Calculated properties

At the PBEsol level, neutral V_{Au} in Au₂Ca (Imma) (periodic cell with 24 atoms) shows a DOS near E_F (about ±0.4 eV) of 0.339 states/eV per atom.